Simulation summary

- zinc-blende GeSi (F-43m), Nb on Ge's site, ordered model, charge -1, 2 unpaired electrons: r²SCAN niobium–silicon distance for the 4 closest silicon neighbors 2.50 Å, force constant k of the Nb–Si stretch (4 nearest Si atoms) 9.2 eV/Å²
- 4H-SiC (P6₃mc, #186), Nb substituting for C, 4H polytype, Nb displaced from the quasi-cubic C site, q = +1: HSE06 (remark: from a small supercell, whose images affect the defect strongly) Nb–Si distance (4th nearest Si among the neighbors of Nb and of its original site) 2.65 Å, Nb–Si stretching force constant for the 4th nearest Si among the neighbors of Nb and of its initial site 5.4 eV/Å²